Crystal & Space group & Method & Result \\
\hline
C₅H₄AgN₂O₆Re & P2₁/c, no. 14 & r²SCAN+rVV10 & bulk modulus B$_{0}$ 21 GPa \\
Pa$_{2}$CrTlO$_{8}$ & Cmmm & r2SCAN & ΔE$_{f}$ -2.82 eV/atom \\
Co$_{7}$Zr$_{4}$Si$_{6}$ & Im-3m & r2SCAN & bulk modulus B$_{0}$ 189 GPa \\
CuBaN & C2/c & r2SCAN & average Ba Bader charge 1.34 e; average Cu Bader charge 0.20 e; average N Bader charge -1.55 e \\